Calculated properties

Q: What does LAK on r2SCAN geometries give for AlN (P63mc) with C on 2.78% of the Al sites (1.3×10²¹ cm⁻³) (periodic array of neutral dopants, at the undoped r2SCAN lattice, site symmetry m, no spin-orbit coupling) (remark: not checked against measurements)?
A: The doping-induced shift of the lowest level of the split valence band edge (minority spin) is -0.385 eV, the host VBM character of the lowest VBM-derived minority-spin level is 12 %, the change in energy with doping of the next-to-lowest level split from the top of the valence band, for minority spin is 0.051 eV and the spectral weight of the next-to-lowest minority-spin level formed by the splitting of the top of the valence band is 79 %.

Task: estimate the DFT-PBEsol result for randomly placed Ru atoms on Al sites in Al (Fm-3m) (12.0 per 100 lattice sites).
Answer: RMS atomic displacement from lattice sites 0.14 Å and ε<sub>max</sub>, largest principal strain against the volume-matched perfect crystal, in any cell, ±2 pp 0.7 %

Q: What does r2SCAN+rVV10 give for Ti(NMe2)4 adsorbed on bare rutile TiO2(110) (coverage 0.87 per nm², intact) (remark: partly dissociated, with a bond stretched by over 18%; at best metastable, as a reacted form is lower in r2SCAN+rVV10)?
A: The slab deformation energy is 1.46 eV, the E<sub>def</sub>(adsorbate) is 2.15 eV, the interaction energy between the deformed adsorbate and the deformed surface is -5.05 eV and the E<sub>c</sub>^nl contribution to E<sub>ads</sub> is -0.95 eV.

Q: What does DFT-r2SCAN give for wurtzite GaN co-doped with Ca (8.33% of cation sites) and Si (8.33% of cation sites) (biaxially strained (+2%) (0001) film, single Ga<sub>40</sub>Ca<sub>4</sub>Si<sub>4</sub>N<sub>48</sub> SQS, coherent polarization reversal through the layered hexagonal phase) (remark: the same calculation in r2SCAN+rVV10 missed its lab check; real films switch at far lower fields)?
A: The E<sub>c</sub>,int from the path's maximum slope, forward direction is 36.2 MV/cm and the intrinsic E<sub>c</sub> from the steepest slope of the path (backward) is 34.9 MV/cm.

Q: What does harmonic transition-state theory on rev-vdW-DF2 give for the surface reaction (CH3)2NNH2_ads → N(CH3)2_ads + NH2_ads on Mo(110) with a Cl precoverage of 8.0 × 10¹⁴ atoms/cm² (slab area 1.12 × 10⁻¹⁴ cm² per cell) (remark: this method missed its lab check on clean surfaces' barriers; the barrier may be too high, as the path starts above the reactants' lowest state; the layer rearranges into a higher form than its reference, and a lower one may exist; may be too fast, as any rise to the separated fragments isn't counted)?
A: The common logarithm of the reaction probability per surface collision from the gas phase at 300 °C, layer blocking not included is -8.7.

Q: What does DD-PBE0 on HSE06 geometries give for the point defect Au<sub>Ge</sub> in rutile germanium dioxide (P4<sub>2</sub>/mnm) (charge 0, spin 1/2, about C2h symmetry, nucleus: Ge with 6 O at 1.86 to 1.91 Å, 3.47 Å from the atom with the most spin, mean of 4 alike) (remark: the isotropic part lacks core polarization)?
A: The isotropic component of the germanium-73 hyperfine tensor is -1.43 MHz and the anisotropic ⁷³Ge hyperfine coupling constant b (A∥ = a + 2b) is -0.14 MHz.

Task: estimate the binary-encounter-Bethe (BEB) theory on G0W0 levels//ωB97X-D3(BJ) result for gaseous Zr(MeCp)Me(OMe) (name: methoxo(methyl)(methylcyclopentadienyl)zirconium) (remark: not checked against measurements).
Answer: peak total electron-impact ionisation cross-section 29.3 Å² and electron energy at the ionization cross section maximum 70 eV

Q: What does DFT-r2SCAN give for Y<sub>Al</sub>-C<sub>Al</sub> in corundum (alumina) (ground-state configuration in each charge state) (remark: not checked against measurements)?
A: The acceptor ionization energy (1-/0) is 4.11 eV, the pressure derivative of the (0/-1) level position above the valence-band maximum is 11 meV/GPa and the d[E<sub>C</sub> − ε(0/-1)]/dP is 39 meV/GPa.

Q: What does r2SCAN on r2SCAN+rVV10 geometries give for the reaction Zr-O + NH3 → Zr-NH2 + H-O of one molecule with one Zr-O bond in a-Zr<sub>2</sub>Al<sub>2</sub>O<sub>7</sub> (reaction at one typical 2.17 Å bond, where the attacked Zr has 7 O ligands and the departing O binds 1 Al and 2 Zr at 97° and 107° to that bond) (remark: not checked against measurements; a learned potential made the glass; other bonds change too; the search is unsure in glasses with a metal)?
A: The insertion energy of the intact molecule from the gas phase to a site beside the bond in the empty glass is 1.74 eV.

Task: estimate the PBE0-D3(BJ) on r2SCAN+rVV10 geometries result for the reaction Si-H + HBr → Si-Br + H2 of one molecule with one Si-H bond in amorphous SiCN:H dielectric whose H atomic fraction is 21% (represented by Si<sub>46</sub>N<sub>32</sub>C<sub>26</sub>H<sub>28</sub>) (at one 1.49 Å bond picked for a low transition state, with the attacked Si bonded to H at 1.49, N at 1.77, C at 2.01 and C at 2.08 Å, and the leaving H to 1 Si) (remark: the same calculation in r2SCAN+rVV10 missed its lab check on reaction energies; the glass is a bond-switching model; this glass's gap and easiest reactions may be those of defects; the molecule splits at another bond first).
Answer: ΔE<sub>r</sub> (free gas + empty glass → reacted glass + free gaseous byproduct, < 0 if favorable) -0.87 eV

Task: estimate the HSE06 on r2SCAN+rVV10 geometries result for a PtSe<sub>2</sub>-supported SnSSe layer (S-Sn-Se bottom to top) in AbC AbC registry (stacking listed bottom to top, anions in uppercase, layers strained to a common in-plane lattice constant) (remark: not checked against measurements).
Answer: calculated energy band gap 0.93 eV

Q: What does harmonic transition-state theory on rev-vdW-DF2 give for the elementary step TaF<sub>5</sub>* → TaF<sub>4</sub>* + F* on the Al termination of Al<sub>3</sub>Ta(110) at 2.9 nm⁻² I precoverage (lateral cell area: 1.4 nm²) (remark: this method missed its lab check on clean surfaces' barriers; an adsorbed state may be short-lived)?
A: The base-10 logarithm of the forward reaction rate constant in s⁻¹ at 200 °C is 12.0, the base-10 logarithm of the forward reaction rate constant in s⁻¹ at 300 °C is 12.1 and the base-10 logarithm of the forward reaction rate constant in s⁻¹ at 400 °C is 12.2.